Computed values

We ran MACE-MPA-0 (machine-learned potential) on rhombohedral NaLi2O3 (sodium lithium oxide) (R32) (remark: doubtful: the cell and its end members may not have kept one structure) and found that its mixing energy relative to LiO and NaO in the P-6m2 structure is 104.0 meV atom⁻¹.